{"compound": "Cs1 K1 Li1 Sb1", "space_group": "R3m", "method": "SCAN+rVV10", "energy of formation [eV/atom]": -0.50}
{"compound": "Al8 Co1 Zr2", "space_group": "P4/mmm", "method": "MACE-MPA-0 (machine-learned potential)", "energy of formation [eV/atom]": -0.50}
{"compound": "F1 Na2 Sb1 Sr1", "space_group": "P4/mmm", "method": "HSE", "energy of formation [eV/atom]": -1.67}
{"compound": "Au1 Ca1 La3", "space_group": "Pm-3m", "method": "r²SCAN", "energy of formation [eV/atom]": -0.13}
{"compound": "Hf1 Pd4 Ti1 Zr6", "space_group": "I4mm", "method": "PET-OMat-S (machine-learned potential)", "energy of formation [eV/atom]": -0.48}
{"compound": "Ca6 Hf1 O8", "space_group": "Fm-3m", "method": "r²SCAN+D3(BJ)", "energy of formation [eV/atom]": -3.41}
{"compound": "K2HfCl2I4", "space_group": "C2/m", "method": "rev-vdW-DF2", "energy of formation [eV/atom]": -1.76}
{"compound": "B2 Ga1 S1 Ti4", "space_group": "P-6m2", "method": "MACE-MPA-0 (machine-learned potential)", "energy of formation [eV/atom]": -0.78}
{"compound": "Al1 Ge4 La4 Pt3", "space_group": "C2", "method": "r²SCAN", "energy of formation [eV/atom]": -1.10}
{"compound": "In1 O2 Y1", "space_group": "R-3m", "method": "r²SCAN", "energy of formation [eV/atom]": -1.83}
{"compound": "O16 Se3 Te5", "space_group": "Pm", "method": "r²SCAN+D4", "energy of formation [eV/atom]": -0.94}
{"compound": "Al1 Mg1 Ni2", "space_group": "P4/mmm", "method": "r²SCAN+rVV10", "energy of formation [eV/atom]": -0.40}
{"compound": "Sc4PdNi2Cu", "space_group": "R-3m", "method": "r²SCAN+rVV10", "energy of formation [eV/atom]": -0.53}
{"compound": "Hf2Zr2Co4ZnCd", "space_group": "C2", "method": "r²SCAN", "energy of formation [eV/atom]": -0.19}
{"compound": "Ag1 Al2 Cu2", "space_group": "Cm", "method": "r²SCAN+rVV10+SOC", "energy of formation [eV/atom]": -0.10}
{"compound": "ScAuO2", "space_group": "P63/mmc", "method": "GGA-PBEsol", "energy of formation [eV/atom]": -2.28}
{"compound": "As2 Ti1 Zr1", "space_group": "P63mc", "method": "optB88-vdW", "remark": "doubtful: it includes the strain energy of another functional's geometry", "energy of formation [eV/atom]": -1.06}
{"compound": "Al1 In2 Pd9", "space_group": "Immm", "method": "vdW-DF-cx", "remark": "doubtful: it includes the strain energy of another functional's geometry", "energy of formation [eV/atom]": -0.49}
{"compound": "Ag3 Y2 Zr1", "space_group": "P-3m1", "method": "r²SCAN", "energy of formation [eV/atom]": -0.16}
{"compound": "Pb2 Se3 Zn1", "space_group": "Cc", "method": "HSE", "energy of formation [eV/atom]": -0.55}
{"compound": "Hf2 S4 Se1 Te3 Zr2", "space_group": "Pm", "method": "HSE06+D3(BJ)", "energy of formation [eV/atom]": -1.49}
{"compound": "Al2 S1 Sn1", "space_group": "I-42d", "method": "PET-OMAD-S (machine-learned potential)", "energy of formation [eV/atom]": -0.27}
{"compound": "Ta3W3N4", "space_group": "P4mm", "method": "HSE", "remark": "doubtful: it includes the strain energy of another functional's geometry", "energy of formation [eV/atom]": -0.69}
{"compound": "Br2 Cl4 K1 Na1 Te1", "space_group": "C2", "method": "r²SCAN", "energy of formation [eV/atom]": -1.32}